Simulation summary

Task: estimate the DFT (r2SCAN) result for V2Mo8Ge3Si3 (C2, No. 5).
Answer: mean distance from V to its 6 nearest neighbours 2.497 Å